Computed values

DFT (PBEsol) run on Li2HgCl4 (I-42m), at a pressure of 0.5 GPa finished: static relative permittivity = 6.3
DFT (PBEsol) run on ordered Mg0.75Cd0.25O (Pmmm), +0.75% uniaxial strain parallel to [100] finished: static relative permittivity = 17.4
DFT (r2SCAN) run on AuGaSeS (C2) finished: static relative permittivity = 9.2
DFT (PBEsol) run on Sr6STeSe4 (C2/m), keeping the Ba6STeSe4 lattice finished: static relative permittivity = 20.9
DFT (PBEsol) run on alpha-Si3N4 (P31c), +1.5% biaxial strain in the (11-20) plane finished: static relative permittivity = 8.3 [experimental value: unstrained Si3N4 (α, P31c): static permittivity 7.68 (CVD, at 35 GHz, density 3.15 g/cm3)]
DFT (r2SCAN) run on ZrO2 (C2/m) finished: static relative permittivity = 14.8 [experimental value: ZrO2 (phase not stated): static permittivity 24 (approximate, gate dielectric)]
DFT (PBEsol) run on Be2Al2Si2P5N (P1), uniaxial ε_[100] = -3.6%, ε_⊥ = 0 (remark: doubtful) finished: static relative permittivity = 13.0
DFT (r2SCAN) run on Zn2SnO4 (I-42m) finished: static relative permittivity = 7.8
DFT (r2SCAN) run on ordered In0.5Al0.5P (R3m), +1% equibiaxial strain in (11-20) finished: static relative permittivity = 11.0
r2SCAN+D3(BJ)-ATM run on K2Po (I4/mmm) finished: static relative permittivity = 5.7
DFT (PBEsol) run on wurtzite SiC, applied [11-20]–[1-100] shear of +4.5% finished: static relative permittivity = 10.7 [experimental value: unstrained SiC (6H, P63mc): static permittivity 9.7]
DFT (r2SCAN) run on K5H4F (Immm) finished: static relative permittivity = 6.9
DFT (PBEsol) run on KScSTe (R3m) (remark: doubtful) finished: static relative permittivity = 16.6
DFT (PBEsol) run on LaBi2O4Br (P4/mmm), +1.6% uniaxial strain parallel to [100] finished: static relative permittivity = 35.0
DFT (r2SCAN) run on ordered Mg0.5Cd0.5Te (Pmc2_1) finished: static relative permittivity = 8.7
DFT (PBEsol) run on CsRbAuSb (P21/m), on the lattice of CsRbAgSb (remark: doubtful) finished: static relative permittivity = 13.5